First-principles data

According to rev-vdW-DF2//r2SCAN+rVV10, the reaction OH* → O* + H* (decomposition of an adsorbed fragment; the group's H moves to a surface Si atom that is two bonds from its site, and its O atom bonds to a surface Si atom that is bonded to its site) at the two atoms of one dimer (Si-OH and Si-H) on Si(001) 2×1 surface without co-adsorbates (cell cross-section 2.36 nm² parallel to the surface) (remark: r2SCAN+rVV10 missed its lab check on barriers; a spin crossing wasn't calculated; its electronic state is in doubt) has a ΔE‡ (from the start of the path) of 1.53 eV and an activation energy of the reverse reaction of 1.39 eV.
At the r2SCAN+rVV10 level, the etch step (*O)3SiF + HCl(g) → (*O)2SiClF + *OH (HCl breaking the Si-O back bond) on a-SiO<sub>2</sub> with 4.1 OH/nm² (initial bond lengths at one Si site: Si–F 1.59 Å, Si–O 1.60, 1.63, 1.63 Å, cell area 1.45 nm²) (remark: this method missed its lab check on barriers; one patch of a glass that a learned potential made; one site of one small amorphous model; the reference surface relaxed to a lower form; the surface is metastable, as it has a lower form) shows an E<sub>a</sub> from the adsorbed state of 1.41 eV, an energy of the TS referenced to the separated reactants of 0.96 eV and an activation energy of the reverse reaction of 1.52 eV.